[r²SCAN] Zr2NiCu in P21/m: density = 7.44 g/cm³, energy above competing phases = 15 meV/atom, cohesive energy = 5.28 eV/atom, states at Fermi level = 0.60 per eV per atom
[r2SCAN, with faces that a learned potential relaxed and DFT didn't] Ti6Sn5 in P63/mmc: formation energy of a 5 nm particle, from slabs that a learned potential relaxed and DFT didn't = -0.155 eV per atom